DFT results

Formula	Case	Method	Remark	Result
vacuum-separated ZrO2 (010) slab containing 6 cation layers and constructed from the monoclinic structure (space group P21/c)	1×2 cell, bare	r2SCAN+rVV10	not checked against measurements	average bond distance in metal layer 1 counting inward from the surface (mean of top and bottom) 2.092 angstrom; average bond distance in metal layer 2 counting inward from the surface (mean of top and bottom) 2.145 angstrom; average bond distance in metal layer 3 counting inward from the surface (mean of top and bottom) 2.136 angstrom
vacuum-separated HfO2 (100) slab containing 4 cation planes and constructed from the tetragonal structure (space group P42/nmc)	indexed on a 3.6 × 3.6 × 5.2 Å cell, bare	r2SCAN+rVV10	not checked against measurements; the film left that phase as it relaxed, and what it became depends on the search	average bond distance in metal layer 1 counting inward from the surface (mean of top and bottom) 2.100 angstrom; average bond distance in metal layer 2 counting inward from the surface (mean of top and bottom) 2.119 angstrom